gaseous BeH2, name: beryllium dihydride by CCSD(T)//ωB97X-D3(BJ) (remark: not checked against measurements) -> IE_v 12.05 eV, first adiabatic ionization energy (cation fragmented but still loosely held together) 10.56 eV
COOH adsorbed on Ru/Si-terminated CsCl-type RuSi(110) by optB88-vdW//rev-vdW-DF2 (remark: the same calculation in rev-vdW-DF2 missed its lab check) -> formation energy E_f with respect to gaseous H2O, CH4 and H2 1.37 eV
pair of neutral Si and Zn atoms in vacuum, lowest electronic state found, relative to the separate atoms by scalar-relativistic Hartree-Fock (remark: not checked against measurements) -> interaction potential at an internuclear distance of 0.5 Å 821.1 eV, interaction potential at an internuclear distance of 0.6 Å 481.8 eV, interaction potential at an internuclear distance of 0.7 Å 280.7 eV, interaction potential at an internuclear distance of 0.8 Å 162.8 eV, interaction potential at an internuclear distance of 0.9 Å 98.37 eV, interaction potential at an internuclear distance of 1 Å 62.37 eV
W (Im-3m), Cu on W's site by DFT (r2SCAN) (remark: the same calculation in PBEsol missed its lab check) -> one third of the trace of the isotropic elastic dipole tensor, Tr(P)/3 (positive if the defect expands the lattice) -6.1 eV
gas-phase dissociation nBuSH → CH2CH2SH + C2H5, parent molecule: 1-butanethiol by CCSD(T)//ωB97X-D3(BJ) (remark: not checked against measurements) -> bond strength (BDE, 0 K) 3.70 eV
B-substituted CoSi2(111) (Si-terminated, one Si → B, site depth 1.5 Å) by rev-vdW-DF2 (remark: this method missed its lab check on pure metals; the thin clean slab is slightly more stable with its upper planes slid) -> substitutional incorporation energy (B source: gaseous BH3 minus 3/2 H2, Si sink: crystalline Si) 0.43 eV
bare Ag(111), etch step SF6(g) → 3 F (each on 2 Ag) + SF3 (near the surface, with no covalent bond to it), where the SF3 is held as a cation (SF6 breaking its S-F bond), 1.15 nm² cell by rev-vdW-DF2//r2SCAN+rVV10 (remark: not checked against measurements; a structure isn't fully relaxed) -> intrinsic activation energy (relative to the adsorbed reactant) 0.20 eV, energy of the TS referenced to the separated reactants 0.03 eV, Eb,rev 1.62 eV, overall barrier height, max(Ej − Ei) for state j after state i 0.20 eV
individual Cu atom on a free-standing 1H-MoS2 membrane with a single-atom Mo vacancy by RPBE on r2SCAN+rVV10 geometries (remark: not checked against measurements; the saddle is unconfirmed; leaving the opening costs more) -> Eb for penetration through the sheet, from the landing site 0.03 eV
the gas-phase silylation SiBr4 + SiH4 → SiH3SiBr3 + HBr by ωB97X-D3(BJ) -> Si-Si distance (new bond in the first product) 2.31 Å, Si-Si Mayer bond order (new bond in the first product) 0.94, Si Hirshfeld charge (reaction site, first product) 0.19 e, d(H–Br) of the new bond in the second product 1.42 Å, MBO of the newly formed H–Br bond in product 2 0.99
a-In-Ga-O (cation ratio In:Ga = 3:1), Ga atom (with a share of the trapped electrons; neighbours O at 1.86, 1.87 and 1.99 Å; nearest metal In at 2.79 Å; 1.6 Å from the defect) at an O vacancy (charge 0; the missing O was bonded to 3 In and 1 Ga; nearest metals Ga at 1.6 Å, In at 1.9 Å, In at 2.4 Å, In at 2.5 Å and In at 3.7 Å) by LAK ΔSCF on r2SCAN geometries (remark: not checked against measurements; a learned potential made the glass) -> Ga 2p core-level shift (CLS) from the mean Ga binding energy in the pristine film -0.12 eV
pair of neutral Al and Y atoms in vacuum, lowest electronic state found, head-on collision, by centre-of-mass energy by scalar-relativistic MP2 (remark: not checked against measurements) -> minimum internuclear distance at a collision energy of 1 eV 2.142 Å, minimum internuclear distance at a collision energy of 3 eV 1.918 Å, minimum internuclear distance at a collision energy of 10 eV 1.607 Å, minimum internuclear distance at a collision energy of 30 eV 1.326 Å, minimum internuclear distance at a collision energy of 100 eV 1.020 Å, minimum internuclear distance at a collision energy of 300 eV 0.735 Å
F_O in an amorphous-HfO2 stack with TiN(001) electrodes on both sides, 8.5 Å from the electrode's outer plane at interface 1, in the amorphous HfO2, at a site bonded to 3 Hf, 8.6×10¹³ per cm² by DFT (r2SCAN) (remark: one site in one model; not checked against measurements) -> formation energy at the Fermi energy of the electrode, using F2 and O2 molecules as chemical potential references 0.60 eV